RPBE ΔSCF on r²SCAN+rVV10 geometries run on bare TiSi2 (001) substrate (C54 phase), N atom (bonded to 2 C and Hf, and to Ti of the surface; one of 2 alike) of intact adsorbed HfCp(NMe2)3, surface concentration Γ = 0.64 nm⁻² (remark: not checked against measurements; the thin slab distorts; the surface is metastable, as it has a lower form; partly dissociated, with a bond stretched by over 18%; at best metastable, as a reacted form is lower) finished: core-level N 1s binding-energy shift (relative to N bonded to 2 C and Hf in gaseous HfCp(NMe2)3, a mean over 3 such atoms, after adding the adsorbate-free surface's work function) = -0.60 eV
PBEsol ΔSCF on r²SCAN+rVV10 geometries run on (OH + H)/Si(100)-(2×1) (one pair per dimer, all OH on one side of the row), N atom (in C12H31MoN4; bonded to C and Mo; one of 2 alike) of reacted Mo(NtBu)2(NMe2)2 (turned into C12H31MoN4 (with H from the slab, on O)), surface concentration Γ = 0.42 nm⁻² (remark: not checked against measurements; the surface is metastable, as it has a lower form; other products may be lower; less sure, as electrons probably drifted into a level that the hole pulls down) finished: core-level N 1s binding-energy shift (relative to N bonded to C and Mo in gaseous Mo(NtBu)2(NMe2)2) = -0.47 eV
r²SCAN ΔSCF on r²SCAN+rVV10 geometries run on bare (111)-oriented iridium surface, N atom (bonded to H and 2 C, and to Ir of the surface) of intact adsorbed HNEt2, surface concentration Γ = 0.98 nm⁻² (remark: not checked against measurements) finished: core-level N 1s binding-energy shift (relative to N bonded to H and 2 C in gaseous HNEt2, after adding the adsorbate-free surface's work function) = 0.74 eV, initial-state part of the N 1s shift (relative to N bonded to H and 2 C in gaseous HNEt2, after adding the adsorbate-free surface's work function) = 3.75 eV, final-state (screening) part of the N 1s shift (relative to N bonded to H and 2 C in gaseous HNEt2, after adding the adsorbate-free surface's work function) = -3.01 eV
r²SCAN ΔSCF on HSE06 geometries run on Si3N4 on the polar faces of Al0.25Ga0.75N, N atom (bonded to 1 H at 1.03 Å, 2 Si at 1.84 to 2.10 Å and 1 Ga at 2.03 Å; 3.4 Å from the defect's centre; 1.3 Å into the amorphous Si3N4 from the interface at the metal face (0001) of Al0.25Ga0.75N) at a Ga dangling bond (backed by three N) (charge -1; 0.5 Å into the Al0.25Ga0.75N from the interface at the metal face (0001) of Al0.25Ga0.75N) in a stack (remark: atoms' shifts narrowly missed their lab check; one small model of the interface; the defect has rebonded away from its first site; includes this model's interface dipole) finished: N 1s XPS chemical shift relative to the average binding energy inside defect-free Al0.25Ga0.75N = 0.59 eV
PBEsol ΔSCF on r²SCAN+rVV10 geometries run on hydroxylated monoclinic ZrO2(-111), with 4.5 bridging OH per nm², N atom (in C9H24N3Zr; bonded to 2 C and Zr, and to Zr of the surface; one of 2 alike) of the adsorbed product of the step O-H* + Zr(NEtMe)4 → O-Zr(NEtMe)3* + HNEtMe, coverage 0.75 per nm² (remark: not checked against measurements; the product may have lower forms) finished: N 1s core-level shift with respect to N bound to 2 C and Zr in gaseous Zr(NEtMe)4 = -0.19 eV
HSE06 ΔSCF on r²SCAN+rVV10 geometries run on bare GaN(10-10) surface, N atom (bonded to 3 H, and to Ga of the surface; donating an H bond to N) of intact adsorbed NH3, surface concentration Γ = 1.01 nm⁻² (remark: not checked against measurements) finished: ΔBE(N 1s) vs. gas-phase NH3 (reference N bonded to 3 H) = 0.21 eV
r²SCAN ΔSCF on r²SCAN+rVV10 geometries run on Ru(0001) with 1 ML of H in fcc sites, N atom (in C12H31MoN4, which has no bond to the surface; bonded to 2 C and Mo) of reacted Mo(NtBu)2(NMe2)2 (turned into C12H31MoN4 (with H from the slab, with no bond to the surface)), surface concentration Γ = 0.63 nm⁻² (remark: not checked against measurements; other products may be lower; a charge-transfer final state, so the main line may lie higher) finished: core-level N 1s binding-energy shift (relative to N bonded to 2 C and Mo in gaseous Mo(NtBu)2(NMe2)2, after adding the adsorbate-free surface's work function) = 0.73 eV, final-state (screening) part of the N 1s shift (relative to N bonded to 2 C and Mo in gaseous Mo(NtBu)2(NMe2)2, after adding the adsorbate-free surface's work function) = -1.84 eV
PBEsol ΔSCF on r²SCAN+rVV10 geometries run on fluorinated monoclinic HfO2(-111) surface (18.3 F/nm²), N atom (bonded to 2 C and Ta; N-C 1.45 to 1.46 Å, N-Ta 1.94 Å; one of 2 alike) of intact adsorbed Ta(NMe2)5, surface concentration Γ = 0.76 nm⁻² (remark: not checked against measurements; the surface is metastable, as it has a lower form; a bond of the surface opens) finished: core-level N 1s binding-energy shift relative to N bonded to 2 C and Ta in gaseous Ta(NMe2)5, a mean over 5 such atoms = 3.49 eV